| formula | symmetry | case | method | N(E) within ~0.2 eV of E_F [states/eV per atom] |
|---|---|---|---|---|
| GeZr2(100) surface | #139 | 5.8 Å film | DFT-HSE06 | 0.780 |